Calculated properties

Q: What does DD-RSH-CAM give for the point defect Sc_W in WScN3 in R3c?
A: The transition level above valence band (+3/-3) is 1.28 eV and the transition level below conduction band (+3/-3) is 1.11 eV.

Q: What does r2SCAN with HSE06 band edges give for the point defect C_O in PdNa2O2 in Immm?
A: The zero phonon line (hole capture at charge -1) is 1.98 eV, the relaxation energy (hole capture at charge -1) is 0.36 eV, the mean phonon energy (hole capture at charge -1) is 59 meV, the lower bound on the Huang Rhys factor (hole capture at charge -1) is 6.2, the classical barrier to nonradiative capture (hole capture at charge -1) is 1.80 eV and the emission peak if radiative (hole capture at charge -1) is 1.62 eV.